crystal & space group & theory & result \\
\hline
monoclinic CrPSeS₃ & C2/m & r²SCAN+rVV10 & rms displacement along one axis at 0 K (Cr) 0.043 Å; rms displacement along one axis at 0 K (P) 0.047 Å; rms displacement along one axis at 0 K (Se) 0.042 Å; rms displacement along one axis at 0 K (S) 0.053 Å \\
orthorhombic CaSeO₄ & Cmce & r2SCAN & rms displacement along one axis at 0 K (Ca) 0.049 Å; rms displacement along one axis at 0 K (Se) 0.037 Å; rms displacement along one axis at 0 K (O) 0.064 Å \\
hexagonal Ba₃Al₅ & P6₃/mmc & r2SCAN & rms displacement along one axis at 0 K (Ba) 0.046 Å; rms displacement along one axis at 0 K (Al) 0.062 Å \\
monoclinic BaC₂O₄·2H₂O & P2₁/c & r²SCAN+rVV10 & rms displacement along one axis at 0 K (Ba) 0.040 Å; rms displacement along one axis at 0 K (H) 0.136 Å; rms displacement along one axis at 0 K (C) 0.057 Å; rms displacement along one axis at 0 K (O) 0.071 Å \\
α-PbO2-type GeO₂ & Pbcn & r2SCAN & rms displacement along one axis at 0 K (Ge) 0.031 Å; rms displacement along one axis at 0 K (O) 0.048 Å \\
orthorhombic Ti₃B₄ & Immm & r2SCAN & rms displacement along one axis at 0 K (Ti) 0.035 Å; rms displacement along one axis at 0 K (B) 0.052 Å \\
hexagonal CaAl₂O₄ & - & r2SCAN & rms displacement along one axis at 0 K (Ca) 0.051 Å; rms displacement along one axis at 0 K (Al) 0.044 Å; rms displacement along one axis at 0 K (O) 0.059 Å \\
L12 Ni₃Si & - & r2SCAN & rms displacement along one axis at 0 K (Ni) 0.039 Å; rms displacement along one axis at 0 K (Si) 0.048 Å \\